DFT results

We ran PBEsol on a supported Mn_4 cluster on bare TaC(100) (lowest-energy structure found, unreacted with the surface) (remark: the same calculation in r2SCAN+rVV10 missed its lab check) and found that its E_b/n relative to isolated adatoms (positive = attractive) is 1.00 eV, its energy cost of splitting off one atom as an isolated adatom is 2.01 eV, its average binding energy per atom of the supported cluster, free-atom reference (positive = bound) is 3.60 eV and its fragmentation energy into adsorbed clusters of 2 and 2 atoms is 1.77 eV.
When a supported Mo_2 cluster on bare GaN(10-10) (lowest-energy structure found, unreacted with the surface) is calculated with r2SCAN+rVV10 (remark: this method missed its lab check; the intact adatom is only metastable), the E_b/n relative to isolated adatoms (positive = attractive) is 0.96 eV and the energy cost of splitting off one atom as an isolated adatom is 1.92 eV.
When a supported Re_4 cluster on bare GaAs(110) (lowest-energy structure found, unreacted with the surface) is calculated with r2SCAN+rVV10 (remark: this method missed its lab check; may include a change of the surface itself; rests on an intact structure that is metastable against reacting with the surface; the flat form isn't level), the E_b/n relative to isolated adatoms (positive = attractive) is 1.35 eV, the formation energy per metal atom (reference: bulk metal) is 2.78 eV, the average binding energy per atom of the supported cluster, free-atom reference (positive = bound) is 5.18 eV and the fragmentation energy into adsorbed clusters of 2 and 2 atoms is 2.72 eV.
We ran r2SCAN+rVV10 on Pd_4/β-Si3N4(0001) (bare surface) (lowest-energy structure found, unreacted with the surface) (remark: this method missed its lab check; a much lower form may have been missed; the surface is metastable, as it has a lower form) and found that its E_b/n relative to isolated adatoms (positive = attractive) is -0.04 eV, its energy cost of splitting off one atom as an isolated adatom is -0.38 eV, its average binding energy per atom of the supported cluster, free-atom reference (positive = bound) is 4.30 eV and its fragmentation energy into adsorbed clusters of 2 and 2 atoms is -0.32 eV.
We ran r2SCAN+rVV10 on Pd_6/θ-TaN(0001):NH (1 ML, on the next N sites) (lowest-energy structure found, unreacted with the surface) (remark: this method missed its lab check; a larger cell may hold a lower, longer shape; the program warned about an electronic state; the slab's magnetism may be an artefact; an idealized termination) and found that its E_b/n relative to isolated adatoms (positive = attractive) is 1.20 eV, its energy cost of splitting off one atom as an isolated adatom is 1.67 eV, its average binding energy per atom of the supported cluster, free-atom reference (positive = bound) is 2.57 eV and its fragmentation energy into adsorbed clusters of 3 and 3 atoms is 3.05 eV.
We ran PBEsol on a 3-atom Pd cluster on bare TiC(100) (lowest form found, unreacted with the surface) (remark: the same calculation in r2SCAN+rVV10 missed its lab check) and found that its E_b/n relative to isolated adatoms (positive = attractive) is 0.33 eV, its energy cost of splitting off one atom as an isolated adatom is 0.52 eV, its formation energy per metal atom (reference: bulk metal) is 0.53 eV and its average binding energy per atom of the supported cluster, free-atom reference (positive = bound) is 3.92 eV.
When Rh_2 on clean Ge(100)-p(2×2) with buckled dimers (lowest-energy configuration found, surface reaction allowed) is calculated with PBEsol (remark: the same calculation in r2SCAN+rVV10 missed its lab check; an atom lies within the surface; the lowest form lies wholly beneath the top layer; it reacts with the surface, and a lower structure may well be missing), the E_b/n relative to isolated adatoms (positive = attractive) is -0.49 eV and the formation energy per metal atom (reference: bulk metal) is -0.14 eV.
When a 4-atom Re cluster on bare monoclinic HfO2(-111) (lowest form found, unreacted with the surface) is calculated with rev-vdW-DF2 (remark: the same calculation in r2SCAN+rVV10 missed its lab check; rests on an intact structure that is metastable against reacting with the surface), the E_b/n relative to isolated adatoms (positive = attractive) is 2.83 eV, the energy cost of splitting off one atom as an isolated adatom is 4.07 eV, the formation energy per metal atom (reference: bulk metal) is 3.07 eV, the average binding energy per atom of the supported cluster, free-atom reference (positive = bound) is 5.01 eV and the fragmentation energy into adsorbed clusters of 2 and 2 atoms is 4.85 eV.